## Sr2CaGaN3 (P4/mmm), strained +3.6% in shear between [110] and [001]
PET-OMat-S (machine-learned potential) results
energy difference ΔE with respect to the unstrained lattice: 2.660 meV atom⁻¹
shearing stress (τ): 1.246 GPa